DFT results

[vdW-DF2] Co1 Ni1 Si2(001) surface (P2_1), 8.9 Å film: vacuum work function = 4.71 eV
[GGA-PBEsol] Al2 Fe4 Nb1 Ta1(11-20) surface (R-3m), 10.4 Å film (remark: doubtful): vacuum work function = 4.61 eV
[SCAN] alpha-titanium(0001) surface, 4.6 Å film: vacuum work function = 4.35 eV [measured: work function 4.45 eV (hcp, (0001) face)]
[vdW-DF-cx] Bi1 In2 Sb1 (P4mm), nanosheet, 2 layers (remark: doubtful): vacuum work function = 4.07 eV